PtGe₂ (platinum digermanide) (space group Pnnm, #58), (100) facet
functional: r2SCAN
surface energy: 1.18 J m-2

Co₂YB₂ (space group I4/mmm, #139), (103) facet, nonmagnetic calculation
functional: r²SCAN+rVV10
work function: 3.99 eV

HgMoO₄ (mercury(II) molybdate) (space group C2/c, #15)
functional: r²SCAN+D4
E_form: -1.61 eV per atom

Zn₃Rb₂S₄ (space group Ibam, #72)
functional: r²SCAN (on a learned potential's structures, which DFT didn't relax again where its forces were small, with any size correction from that potential's own relaxations)
activation energy for zinc vacancy hopping: 0.40 eV

CaRbAs (space group P4/nmm, #129)
functional: r²SCAN+rVV10
calculated density: 3.23 g cm⁻³
energy above the convex hull of competing phases: -90 meV atom⁻¹
cohesive energy (E_coh): 3.08 eV per atom

Li2ZnSnS4 (space group Pc)
functional: r2SCAN
total magnetic moment per atom: 0.00 Bohr magnetons per atom

PbPd₂Y₂Dy₃ (space group C2/m, #12)
functional: r2SCAN
E_form: -0.63 eV per atom

ZnPr₃PO₄ (space group R3̄m, #166)
functional: r2SCAN
E_form: -2.85 eV per atom

Pb₂EuSb₂ (space group P3̄m1, #164)
functional: r²SCAN+rVV10
calculated density: 7.74 g cm⁻³
cohesive energy (E_coh): 3.36 eV per atom
DOS at the Fermi level: 0.118 per eV per atom

Pt(111) surface under −1.5% strain
functional: VASP (RPBE)
d-band center: -2.04 eV
minimum site-exchange energy with the second layer: 0.00 eV
residual of OH from the linear scaling relationship (LSR): 0.29 eV
overpotential for O₂ reduction: 0.577 V

rock-salt CaO (space group Fm-3m)
functional: r²SCAN+rVV10
E_form: -3.28 eV per atom
experiment: formation enthalpy -635.09 kJ/mol (lime, 298 K, calorimetry)

zinc-doped AlSb with a dopant concentration of 10^18.5 cm⁻³, grown at 525 °C with anion share 0.5 and a hydrogen partial pressure of 10^−2.5 bar
functional: our DFT code (r²SCAN)
log₁₀ of the hole density in cm⁻³: 18.45
log₁₀ of the solute saturation concentration in cm⁻³: 19.99
thermodynamic supersaturation: -0.512 eV

Na2BaCaAs2 (space group P4/nmm)
functional: r²SCAN+rVV10
total magnetic moment per atom: 0.00 Bohr magnetons per atom

RhY₂Si₃ (space group P6/mmm, #191)
functional: r2SCAN
calculated density: 5.27 g cm⁻³
energy above the convex hull of competing phases: -27 meV atom⁻¹
cohesive energy (E_coh): 5.61 eV per atom
DOS at the Fermi level: 0.41 per eV per atom

10^17.1 cm⁻³ B-doped silicon grown at a temperature of 1200 °C
functional: VASP (PBEsol with hybrid band edges)
remark: in holes, at the solubility limit
base-10 logarithm of the doping limit per cm³: 19.95

LaPb₂O₃I (space group Pmma, #51)
functional: HSE06+D3
cell volume per atom: 21.2 Å^3/atom